Task: estimate the PBEsol result for Sn2GePb5 in Imm2.
Answer: E_f 0.26 eV/atom

Task: estimate the PET-OMAD-S (machine-learned potential) result for ordered Sc0.5Al0.5N in C2/m.
Answer: E_f -1.63 eV/atom

Q: What does revTPSS give for FePdAs in P4/nmm?
A: The reflectance R at λ = 589 nm is 54.17 %, the refractive index at a wavelength of 589 nm is 3.242, the extinction coefficient κ (λ = 589 nm) is 3.210, the refractive index at a wavelength of 193 nm is 1.608 and the extinction coefficient κ (λ = 193 nm) is 2.060.

Q: What does PET-OMat-S (machine-learned potential) give for ordered Cd0.4Hg0.2Zn0.4Te in R3m (R3m site ordering, fraction of unlike pairs = 40%)?
A: The V/N is 33.7 Å3/atom.